Zr2IrSi2 (Immm); vdW-DF (remark: doubtful: the average over energy may be far from the value at the Fermi level itself, and can even change the other way); average DOS within approximately ±0.2 eV of the Fermi level 0.571 states/eV per atom
Sc2PSe (Pmmn), biaxially strained by -0.75% in the (001) plane; DFT (PBEsol); average DOS within approximately ±0.2 eV of the Fermi level 0.317 states/eV per atom; energy relative to the unstrained structure 1.332 meV atom⁻¹; mean biaxial stress (tension positive) -1.549 GPa
KNi2S2 (I4/mmm); DFT-LDA; average DOS within approximately ±0.2 eV of the Fermi level 1.107 states/eV per atom
PtCuAl3 (Imm2); DFT (PBEsol); average DOS within approximately ±0.2 eV of the Fermi level 0.253 states/eV per atom
Ru2NiSnSi2 (P4/mmm); LAK; average DOS within approximately ±0.2 eV of the Fermi level 0.352 states/eV per atom
PtAg3 (I4/mmm); r2SCAN meta-GGA; average DOS within approximately ±0.2 eV of the Fermi level 0.263 states/eV per atom; average band velocity magnitude at EF 10.21 10⁵ m/s; modulus of rigidity (Hill average) 38.61 GPa; E_Hill 105.8 GPa; second-order elastic constant C11 167.7 GPa; second-order elastic constant C12 114.1 GPa
CoIn8 (P-62m), +1.5% (0001) biaxial strain, out-of-plane dimension fixed; r2SCAN meta-GGA; average DOS within approximately ±0.2 eV of the Fermi level 0.444 states/eV per atom; mean biaxial stress (tension positive) 1.540 GPa
ordered HfSSe0.5Te0.5 (Cm), at 4 GPa; DFT-LDA; average DOS within approximately ±0.2 eV of the Fermi level 0.109 states/eV per atom
Cr6InSi (Pm-3), -1% biaxial strain in the (001) plane; r2SCAN meta-GGA; average DOS within approximately ±0.2 eV of the Fermi level 0.592 states/eV per atom; energy relative to the unstrained structure 2.957 meV atom⁻¹; mean biaxial stress (tension positive) -4.096 GPa
V3FeAl2C2 (P3m1); r2SCAN meta-GGA (remark: doubtful: the run may have ended in a false, metastable or unconverged electronic or spin state); average DOS within approximately ±0.2 eV of the Fermi level 0.987 states/eV per atom; largest single-site spin moment (m_max) 0.021 μB
Ti3CoPt2Si3 (P3m1), biaxially strained by -1% in the (0001) plane; r2SCAN meta-GGA; average DOS within approximately ±0.2 eV of the Fermi level 0.503 states/eV per atom; energy relative to the unstrained structure 2.304 meV atom⁻¹; mean biaxial stress (tension positive) -2.159 GPa
LuPt2Al (Fm-3m), on the lattice of ScPt2Al; BEEF-vdW; average DOS within approximately ±0.2 eV of the Fermi level 0.415 states/eV per atom; average band velocity magnitude at EF 8.153 10⁵ m/s